alpha-TeO2 in P4_12_12, structure relaxed at the r²SCAN level
functional: evGW0
calculated bandgap: 4.74 eV
lab value: optical gap = 3.75 eV (α)

K3Ta2AsS11 in Cc
functional: rev-vdW-DF2
calculated bandgap: 1.76 eV
lab value: optical gap = 2.21 eV (powder, electronic absorption spectroscopy)